When W$_{4}$SnS$_{10}$ in Cm is calculated with HISS (remark: doubtful: the gap is so narrow that the bands may be inverted), the mean electron effective mass is 0.25 m_e.
When Ag$_{3}$Sn in I4/mmm is calculated with r2SCAN, the theoretical band gap is 0.0 eV. In the lab, Ag3Sn (Pmmn) shows a band gap of 0 eV (a metal, no gap).
When a carbon dopant on a phosphorus site (next to 4 Nb, 4 P and 1 Ta) in ordered Ta$_{0.5}$Nb$_{0.5}$SiP in P4mm (1 out of 16) is calculated with PET-MAD-S 1.6 (machine-learned potential), the substitution energy is 3.2 eV.
When an aluminum dopant on a germanium site in ZrPdGe in Pnma (1 out of 8) is calculated with OFR2, the substitution energy is 0.6 eV.
We ran r²SCAN+rVV10 on an ordered Ga$_{0.2}$Al$_{0.8}$As$_{0.4}$Sb$_{0.6}$(010) slab in Cm (8.4 Å slab) (remark: doubtful: it includes the strain energy of another functional's geometry) and found that its surface energy is 0.8 J/m2.
When a rubidium dopant on a potassium site in KTlCl$_{2}$ in P4/mmm (1 out of 8) is calculated with mBEEF, the substitution energy is 0.0 eV.
When ThSe$_{2}$Cl$_{2}$ in C2/m is calculated with r²SCAN+D3(BJ), the mean spacing of the layers is 6.385 Å.
When a sheet of V3S2 is calculated with HSE06, the work function is 4.2 eV.
When an Y$_{4}$Al$_{2}$O(100) slab in I4/mmm (11.4 Å slab) is calculated with LDA, the density of states within about 0.2 eV of the Fermi level is 0.842 states/eV per atom.
We ran r²SCAN+D3(BJ)-ATM on a VAgAl$_{2}$(110) slab in P4/mmm (3.9 Å slab) and found that its work function is 4.2 eV.
When a WMo$_{10}$(100) slab in C2/m (14.3 Å slab) is calculated with r²SCAN+SOC (remark: doubtful: it includes the strain energy of another functional's geometry), the surface energy is 3.3 J/m2.
When YNiAlGa in Cmc2$_{1}$ is calculated with HSE06, the density of states within about 0.4 eV of the Fermi level is 0.340 states/eV per atom and the energy of mixing from YNiGa2 and YNiAl2 in the Cmcm structure is -1.430 meV/atom.
When CuBO2 in I-42d is calculated with LDA (remark: doubtful: it includes the strain energy of another functional's geometry), the formation energy is -1.8 eV/atom.
We ran r2SCAN on a NbRu$_{5}$Si$_{4}$(110) slab in P4/mmm (8.2 Å slab) and found that its work function is 4.8 eV.
We ran OFR2 on a bromine dopant on a selenium site in TaW$_{3}$S$_{6}$Se$_{2}$ in Pmm2 (1 out of 4) (remark: doubtful: it includes the strain energy of another functional's geometry) and found that its substitution energy is -0.3 eV.
We ran r2SCAN on the (101) surface of Cs2TeI4 in I4/mmm (19.3 Å film) and found that its surface energy is 0.1 J/m2.
We ran vdW-DF2 on a Sr$_{2}$Bi$_{2}$O$_{2}$Te$_{3}$(010) slab in C2/m (8.5 Å slab) and found that its ionization energy is 4.6 eV.
We ran r²SCAN+SOC on a HfPt$_{3}$Pd$_{4}$(010) slab in Immm (8.0 Å slab) and found that its work function is 4.8 eV.
When a zirconium dopant on an actinium site in AcScO$_{3}$ in Imma (1 out of 8) is calculated with OFR2 (remark: doubtful: differences from other cells or methods may come from unequal k-meshes, smearings or other settings), the largest spin moment on one atom is 0.652 μB.
When a germanium dopant on a silicon site (site 2 of 3) in VNi$_{2}$Si$_{3}$ in R3m (1 out of 12) is calculated with r2SCAN, the substitution energy is 0.5 eV.
When MnFe4Co2 in Fmm2 is calculated with MACE-MPA-0 (machine-learned potential), the shear modulus (Hill average) is 82.92 GPa, the Young's modulus (Hill average) is 214.8 GPa and the Poisson's ratio (Hill average) is 0.295.
We ran vdW-DF-cx on a manganese dopant on an iridium site in Ca$_{5}$Ir$_{3}$O$_{12}$ in P-62m (1 out of 6) and found that its spin polarisation near the Fermi level is 4.79 %, its net spin moment of the cell is 1.265 μB and its largest spin moment on one atom is 2.680 μB.
We ran LDA on a neutral iridium-on-zirconium antisite in ZrIr$_{5}$P in P4/mmm (pure-element reservoirs, 28-atom supercell) (remark: doubtful: it includes the strain energy of another functional's geometry) and found that its formation energy is 4.2 eV.
When Mg$_{6}$YTi in P4/mmm is calculated with PBEsol, the density of states within about 0.4 eV of the Fermi level is 0.839 states/eV per atom, the spin polarisation near the Fermi level is 3.17 % and the largest spin moment on one atom is 1.265 μB.